Calculations on the reaction MoH2(EtCp)2(g) + 7 HCHO(g) → Mo(s) + 7 C2H2(g) + 7 CO(g) + 10 H2(g) with ωB97M(2) with measured sublimation enthalpies (remark: the same calculation in ωB97M-V missed its lab check) yield a heat of reaction at 298 K (ΔH) of 15.82 eV.

With LAK on r2SCAN geometries, we obtain for an In atom (bonded to 6 O at 2.02 to 2.36 Å) in amorphous oxide of In and Ga in the atomic ratio 1:2 (quenched structure 1, no defects) (remark: such values missed their lab check, which had only other elements; a learned potential made the glass) a ¹¹⁵In quadrupolar coupling constant C_Q of -326 MHz.

With r2SCAN-D4//ωB97X-D3(BJ), we obtain for the gas-phase dissociative ionization e⁻ + OiPr → MeCHO⁺ + CH3 + 2 e⁻ (parent molecule: isopropoxyl radical) (remark: not checked against measurements) a minimum energy thermochemically required for the reaction at 0 K of 10.13 eV.

With HSE06//r2SCAN+rVV10, we obtain for initially clean diamond(100)-(2×1) with symmetric dimers after adsorption of 23.7 O atoms per nm² (1.01 nm^2 surface supercell) (remark: a rebuilt layer, which a real surface needn't reach; r2SCAN+rVV10 missed its lab check on level shifts; r2SCAN+rVV10's magnetism here may be an artefact) a vacuum-referenced valence-band maximum (VBM) of the slab of -10.12 eV and a LUMO energy of the slab with respect to the vacuum level of -6.73 eV.